the decomposition of surface-bound HCHO to surface-bound CH₂ and O on Mo(110) with 1.8 coadsorbed CH₂CHCHCH₂ per nm² (slab area 1.12 × 10⁻¹⁴ cm² per cell) was studied in r2SCAN+rVV10//rev-vdW-DF2 (remark: not checked against measurements; the layer has a lower arrangement that the search missed), where its energy of reaction with all species adsorbed separately equals -1.78 eV. Within r2SCAN+rVV10//rev-vdW-DF2, the reaction NH3* → NH2* + H* on Ir(111) precovered with 2.9 PF3 per nm² (1.03 nm² cell) (remark: not checked against measurements) is found to have an energy of reaction with all species adsorbed separately of 0.35 eV.